Calculated properties

| compound | space group | system | method | remark | result |
|---|---|---|---|---|---|
| Hf3NbS8 | R-3m | - | PBEsol | - | electronic DOS in a window of about ±0.4 eV centered on the Fermi energy 0.303 states/eV per atom |
| stannite copper cadmium germanium selenide | I-42m | under uniaxial strain of -2.4% in the [110] direction | r²SCAN | - | ΔE vs. the undeformed cell 3.159 meV atom⁻¹; tension-positive uniaxial stress -1.757 GPa |
| Sn3Te4 | C2/m | - | PBEsol | without LO-TO splitting | ω_max(Γ) 155 1/cm |
| In3Te2 | R-3m | external pressure of 3 GPa | PBEsol | - | volume per atom 27.8 A^3/atom |
| ordered Cd0.6Zn0.4Te0.8Se0.2 | Cm | external pressure of 1.5 GPa | HSE06 | - | volume per atom 30.3 A^3/atom |
| CoPtNi2Si4 | I4mm | +2.4% biaxial (001) strain at constant perpendicular cell length | HISS | - | theoretical bandgap 0.00 eV |
| Li3AgCl4 | R3m | - | WC | without LO-TO splitting | ω_max(Γ) 433 1/cm |
| CoGeF4 | C2/c | external pressure of 3 GPa | PBEsol | - | largest atomic spin magnetic moment 2.579 Bohr magnetons |